compound & space group & system & theory & remark & E$_{surf}$ [J m⁻²] \\
\hline
PdMgTeO$_{6}$ & P321, No. 150 & (10$\bar{1}$0) facet & DFT-r2SCAN & - & 1.65 \\
Cd$_{4}$Rb$_{3}$CsCl$_{12}$ & Pm, No. 6 & (0 0 1) facet & r²SCAN+rVV10 & - & 0.36 \\
GaGdIn$_6$Se$_{20}$(001) & P1, no. 1 & - & r²SCAN+rVV10 & - & 0.23 \\
Na2Sr4(O2)5 & C2/m & (001) surface & DFT-r2SCAN & perhaps lowered by a distortion & 0.37 \\
Ag16HfTa14MoO48 & R3 & (01-12) surface & DFT-r2SCAN & may be polar & 1.22 \\
Ga$_{4}$W & Im$\bar{3}$m, No. 229 & (2 1 1) facet & DFT-r2SCAN & - & 1.67 \\
ScTlSe$_{2}$ & R$\bar{3}$m, No. 166 & (0001) facet & r²SCAN+rVV10 & may be polar & 0.82 \\
BiAu$_{3}$Pt$_{2}$Pd$_{4}$ & I4/mmm, No. 139 & (1 1 6) facet & r²SCAN+rVV10 & - & 1.56 \\
Ca2Pd2Ga & Immm & (001) surface & DFT-r2SCAN & - & 0.75 \\
Be$_{2}$Ta$_{3}$Si & Cmcm, No. 63 & (0 0 1) facet & DFT (LDA) & - & 3.21 \\
Pt$_{3}$IrGe$_{4}$ & P2$_{1}$/m, No. 11 & (1 0 $\bar{3}$) facet & DFT-r2SCAN & - & 1.38 \\
AgNaKSbS$_{4}$ & I$\bar{4}$, No. 82 & (1 0 1) facet & r²SCAN+rVV10 & - & 0.35 \\
B$_{2}$AsP & P3m1, No. 156 & (11$\bar{2}$1) facet & r²SCAN+rVV10 & may be polar & 1.91 \\
Tb4Zr2N5 & P-3m1 & (01-14) surface & DFT-r2SCAN & - & 1.17 \\
Na3Ge3TaSi2O14 & P1 & (001) surface & DFT-r2SCAN & - & 0.99 \\
AlTi$_{2}$HfN & Cmcm, No. 63 & (1 3 0) facet & DFT-r2SCAN & - & 2.06 \\
VRuLa$_{2}$O$_{6}$ & P2$_{1}$/c, No. 14 & (1 1 $\bar{2}$) facet & DFT-r2SCAN & - & 1.31 \\
MgSr$_{2}$TeO$_{6}$ & C2/m, No. 12 & (1 1 $\bar{2}$) facet & DFT-r2SCAN & - & 1.36 \\
CuGeO3 & Pmmn & (001) surface & r²SCAN+U+rVV10 & - & 0.24 \\
Sn$_{4}$AgPt$_{3}$ & P$\bar{3}$m1, No. 164 & (10$\bar{1}$0) facet & DFT-r2SCAN & - & 0.89 \\
Be$_{3}$TeSe$_{2}$ & P3m1, No. 156 & (11$\bar{2}$0) facet & r²SCAN+rVV10 & - & 0.56 \\
Ga$_{3}$Tl$_{2}$Li$_{3}$K$_{4}$F$_{18}$ & P$\bar{3}$m1, No. 164 & (0001) facet & DFT-r2SCAN & - & 0.42 \\
Ba$_{3}$NF$_{3}$ & P2$_{1}$/m, No. 11 & (4 0 $\bar{1}$) facet & DFT-r2SCAN & perhaps lowered by a distortion & 0.27 \\
Al3C & R-3m & (10-17) surface & DFT-r2SCAN & - & 1.35 \\
Ni$_{10}$MoB$_{3}$ & Fm$\bar{3}$m, No. 225 & (1 1 1) facet, treated as non-magnetic & DFT-r2SCAN & - & 2.26 \\
BiSbTeSe$_{2}$ & R3m, No. 160 & (01$\bar{1}$8) facet & r²SCAN+rVV10 & - & 0.38 \\
K3Na3Bi7Te14 & Pm & (001) surface & r²SCAN+rVV10 & may be polar & 0.31 \\
GaFe$_{2}$ & I4/mmm, No. 139 & (2 1 1) facet & DFT-r2SCAN & - & 1.94 \\
GaNbZrGe$_{3}$ & C2, No. 5 & (0 1 0) facet & DFT-r2SCAN & - & 1.63 \\
ZnBeP$_{4}$ & P4$_{3}$, No. 78 & (1 1 2) facet & DFT-r2SCAN & may be polar & 0.96 \\
KBeSb & P4/nmm & (001) surface & r²SCAN+rVV10 & - & 0.19 \\
Ga$_{2}$Ru$_{5}$Hf$_{2}$ & P$\bar{3}$m1, No. 164 & (0001) facet & DFT-r2SCAN & - & 2.33 \\